DFT results

With PBEsol, we obtain for ZrAuAl [Pnma] a D(E) averaged from about 0.4 eV below to about 0.4 eV above E_F of 0.705 states/eV per atom. Calculations on Cu2BaSiTe4 [I222, no. 23] with r²SCAN yield an average volume per atom of 32 Å³ per atom. With GFN1-xTB (tight binding), we obtain for GeSi6C3 [R3m, no. 160] a D(E) averaged from about 0.2 eV below to about 0.2 eV above E_F of 0.208 states/eV per atom. Calculations on CuPdRh6 [C2/m, no. 12] (+0.75% biaxial strain in the (001) plane) with r²SCAN yield a longest center-to-vertex distance in the Pd coordination polyhedron of 2.715 angstrom and a relative change in the (001) interplanar spacing of -0.662 %. With r²SCAN, we obtain for Co5Ir2Pt3 [P3m1, no. 156] (+2.25% biaxial strain in the (0001) plane, other dimensions held) a magnetization M of 1.2 μ_B/atom. Calculations on Sc5PAs4 [Immm] with PBEsol yield a calculated energy band gap of 0.0 eV. Calculations on Al2Ga2BSb5 [R3m, no. 160] with PET-OMAD-S (machine-learned potential) yield a polycrystalline shear modulus in the Voigt-Reuss-Hill approximation of 29.06 GPa, a polycrystalline Young's modulus (Hill) of 74.10 GPa, a single-crystal elastic constant C11 of 94.69 GPa, a single-crystal elastic constant C12 of 33.30 GPa, a single-crystal elastic constant C13 of 31.53 GPa and a single-crystal elastic constant C33 of 113.3 GPa. Calculations on GaCoB2O6 [R-3, no. 148] (spins ferromagnetic) with HSE06 yield a calculated energy band gap of 2.4 eV. Calculations on AlKSiO4 [I-4, no. 82] with LDA yield a hole effective mass (harmonic mean over directions) of 2.572 m0. Calculations on Cs2PtBi2 [Cmcm] with HSE06 yield a calculated lowest direct bandgap of 1.037 eV and a hole effective mass (harmonic mean over directions) of 1.489 m0. With PET-OMat-S (machine-learned potential), we obtain for Zn2PtCe [Cmcm, no. 63] (remark: without LO-TO splitting) a highest phonon wavenumber at q = 0 (without LO–TO splitting) of 185 cm-1. With PET-OMat-S (machine-learned potential), we obtain for Zr2HfN [Cmc21, no. 36] a softest optical mode frequency at q = 0 (negative if unstable) of 73.42 cm-1.